Calculations on Si2H6 on CO-covered, Si-terminated CoSi2(111) (CO coverage 3.6 nm⁻²) (1.12 nm² cell) with RPBE//rev-vdW-DF2 (remark: the same calculation in rev-vdW-DF2 missed its lab check on clean surfaces) yield an adsorption energy (negative if bound) of 0.20 eV and a change in adsorption energy from the clean surface (positive if weaker) of 0.01 eV.
With r2SCAN-D4//ωB97X-D3(BJ), we obtain for the gas-phase dissociative electron attachment e⁻ + ZrCl(OMe) → Zr(OMe)⁻ + Cl (remark: not checked against measurements; a ground state's spin is unsure) a thermochemical threshold energy at 0 K of 4.87 eV.
Calculations on substitutional N at the O site in a-InGaZnO with In:Ga:Zn = 2:2:1 (at an O site originally bonded to Ga at 1.82 Å, Ga at 1.86 Å, Zn at 1.95 Å, Fermi level at the conduction band minimum, against ½N2 and ½O2) with HSE06 hybrid DFT (remark: a learned potential made the glass; not checked against measurements, and a related check on crystals missed; a single hole may be bound too weakly; one site in one model) yield a formation energy (charge 0) of 4.46 eV.
With a collision-limit estimate on PBE0-D3(BJ), we obtain for the gas-phase reaction SiMe3(O2CH) → SiMe3 + O2CH (remark: not checked against measurements) a log10 of an upper bound on the high-pressure rate constant in s⁻¹ (200 °C) of -34.8, a log10 of an upper bound on the high-pressure rate constant in s⁻¹ (300 °C) of -25.4 and a log10 of an upper bound on the high-pressure rate constant in s⁻¹ (400 °C) of -18.8.
Calculations on an In atom (neighbours O at 2.13, 2.13, 2.16, 2.21, 2.21 and 2.42 Å; nearest metal In at 3.16 Å; 4.59 Å from the defect) at an O vacancy (charge +1; the missing O was bonded to 1 In, 1 Ga and 1 Zn; nearest metals Zn at 1.8 Å, In at 1.9 Å, Ga at 2.4 Å, Zn at 3.0 Å and In at 3.3 Å) in amorphous In-Ga-Zn-O (In:Ga:Zn = 2:1:2) with LAK on r2SCAN geometries (remark: a learned potential made the glass; this form is never the stable one in HSE06) yield a net s spin on the atom (in its PAW sphere) of 0.002 electrons, a net p spin on the atom (in its PAW sphere) of 0.001 electrons and a net d spin on the atom (in its PAW sphere) of 0.001 electrons.
Calculations on an H atom (neighbours Ga at 1.72 Å (which has 4 O), Zn at 1.73 Å (3 O); nearest O at 2.73 and 2.75 Å) at interstitial H (charge -1; as H on metal; nearest metals Ga at 1.7 Å, Zn at 1.7 Å, Zn at 3.4 Å, In at 3.6 Å and Zn at 3.6 Å) in InGaZnO4 in a low-density amorphous state at 4.75 g/cm³ with HSE06 on r2SCAN geometries (remark: such values missed their lab check, which had only other elements; a learned potential made the glass; usually not the lowest form at this charge) yield a quadrupole coupling C_Q of ²H of 0.064 MHz and a field-gradient asymmetry η of 0.39.
With r2SCAN+rVV10, we obtain for the etch step (*Ge)2(*GeH)GeH + HF(g) + HF(g) → (*Ge)2(*GeH)GeF + HF(g) + H2(g) (HF replacing H, with a second HF as the proton's relay) on H-terminated Ge(100)-(2×1) (one H per dimer atom) (1.28 nm² cell) a zero-point correction to the activation barrier (from the adsorbed state) of -0.12 eV, a zero-point correction to the transition-state energy (relative to the separated reactants) of 0.00 eV, a zero-point correction to the co-adsorption energy of both molecules before reaction of 0.12 eV and a zero-point correction to the reaction energy (from the separated reactants to the separated products) of -0.12 eV.
Calculations on GaAs (F-43m) with 6.25% of the Ga atoms replaced by Si (1.4×10²¹ cm⁻³) (periodic array of neutral dopants, at the undoped r2SCAN lattice, no spin-orbit coupling) with LAK on r2SCAN geometries (remark: not checked against measurements) yield a number of free electrons per dopant of 1.